Computed values

YMgAl (P-62m), after r2SCAN structural relaxation by HSE06 + Boltzmann transport with a constant mean free path (remark: not checked against measurements) => orbital MR (B ⊥ I, Bλ = 100 T nm, three-axis average) 1.7 %, orbital MR (B ⊥ I, Bλ = 1000 T nm, three-axis average) 89 %, longitudinal Lorentz-force magnetoresistance Δρ/ρ_0 (three-axis mean, B × mean free path = 100 T nm) 0.45 %, longitudinal Lorentz-force magnetoresistance Δρ/ρ_0 (three-axis mean, B × mean free path = 1000 T nm) 11 %
LiPd (P-6m2), after r2SCAN structural relaxation by r2SCAN+SOC + Boltzmann transport with a constant mean free path (remark: not checked against measurements) => orbital MR (B ⊥ I, Bλ = 100 T nm, three-axis average) 0.32 %, orbital MR (B ⊥ I, Bλ = 1000 T nm, three-axis average) 10 %, longitudinal Lorentz-force magnetoresistance Δρ/ρ_0 (three-axis mean, B × mean free path = 100 T nm) 0.008 %, longitudinal Lorentz-force magnetoresistance Δρ/ρ_0 (three-axis mean, B × mean free path = 1000 T nm) 0.25 %
HfSiTe (P4/nmm), after r2SCAN structural relaxation by r2SCAN + Boltzmann transport with a constant mean free path (remark: not checked against measurements; without dispersion, so weakly bound layers or chains may lie too far apart) => orbital MR (B ⊥ I, Bλ = 100 T nm, three-axis average) 3.1 %, orbital MR (B ⊥ I, Bλ = 1000 T nm, three-axis average) 93 %, longitudinal Lorentz-force magnetoresistance Δρ/ρ_0 (three-axis mean, B × mean free path = 100 T nm) 2.8 %, longitudinal Lorentz-force magnetoresistance Δρ/ρ_0 (three-axis mean, B × mean free path = 1000 T nm) 60 %
NbNiB (Cmcm), r2SCAN structure, axes c < a < b by PBEsol + Boltzmann transport with a constant mean free path (remark: not checked against measurements) => orbital MR (B ⊥ I, Bλ = 100 T nm, three-axis average) 1.4 %, orbital MR (B ⊥ I, Bλ = 1000 T nm, three-axis average) 45 %, longitudinal Lorentz-force magnetoresistance Δρ/ρ_0 (three-axis mean, B × mean free path = 100 T nm) 0.52 %, longitudinal Lorentz-force magnetoresistance Δρ/ρ_0 (three-axis mean, B × mean free path = 1000 T nm) 11 %